Computed values

Compound, Functional, Remark, lg(k_des/s⁻¹) at T = 200 °C, lg(k_des/s⁻¹) at T = 300 °C, lg(k_des/s⁻¹) at T = 400 °C
CHCCCH_ads on molybdenum (321), detailed balance with unit sticking on optB88-vdW//rev-vdW-DF2, the same calculation in rev-vdW-DF2 missed its lab check on binding energies, -39.1, -29.1, -22.1